Simulation summary

Q: What does GFN1-xTB (tight binding) give for neutral Va_Nb in a sheet of niobium diselenide (36-atom cell)?
A: The electronic density of states near the Fermi level (within about 0.4 eV) is 0.851 states/eV per atom.

Q: What does r2SCAN+D3(BJ) give for CsCl-type LiMg?
A: The electronic density of states near the Fermi level (within about 0.4 eV) is 0.383 states/eV per atom.

Task: estimate the LDA result for Co_Fe in iron in R-3m (under +4.5% of biaxial strain in the (111) plane, 11.1% Co).
Answer: electronic density of states near the Fermi level (within about 0.4 eV) 0.848 states/eV per atom, degree of spin polarisation around EF 6.69 %, net spin magnetisation per cell 20.89 Bohr magnetons and largest atomic spin magnetic moment 2.417 Bohr magnetons

Task: estimate the WC result for Ta4W2CN5 in Pm.
Answer: electronic density of states near the Fermi level (within about 0.4 eV) 0.327 states/eV per atom

Q: What does LDA give for Pt substituting for Fe in Cr3Fe3Ir2 in P-6m2 (1 in 9)?
A: The electronic density of states near the Fermi level (within about 0.4 eV) is 1.020 states/eV per atom.

Task: estimate the PBEsol result for Fe7Co4Ni3 in P4/mmm.
Answer: electronic density of states near the Fermi level (within about 0.4 eV) 1.054 states/eV per atom, degree of spin polarisation around EF -68.11 % and largest atomic spin magnetic moment 2.720 Bohr magnetons

Q: What does GFN1-xTB (tight binding) give for Si3CGe2 in Imm2 (under +1.6% of biaxial strain in the (001) plane (on the ordered crystal's own axes))?
A: The electronic density of states near the Fermi level (within about 0.4 eV) is 0.088 states/eV per atom.

Task: estimate the PBEsol result for Sn3PbGe4Si4 in Cm.
Answer: electronic density of states near the Fermi level (within about 0.4 eV) 0.068 states/eV per atom and excess enthalpy over a mechanical mixture of Cm SnGeSi and Cm PbGeSi 5.667 meV atom⁻¹

Task: estimate the PW91 result for Li substituting for Cu (6-fold site) in Ti4Cu2O in F-43m (1 in 8).
Answer: electronic density of states near the Fermi level (within about 0.4 eV) 1.018 states/eV per atom

Q: What does LDA give for ZrNbCN in R3m?
A: The electronic density of states near the Fermi level (within about 0.4 eV) is 0.318 states/eV per atom.

Task: estimate the MS2 result for Se_P (next to 6 Al) in ScAl2P3 in P-6m2 (1 in 12) (remark: doubtful: the average over energy may be far from the value at the Fermi level itself, and can even change the other way).
Answer: electronic density of states near the Fermi level (within about 0.4 eV) 0.176 states/eV per atom

Task: estimate the PBE result for In_Al in B2 ScAl in Pm-3m (1 in 16).
Answer: electronic density of states near the Fermi level (within about 0.4 eV) 0.538 states/eV per atom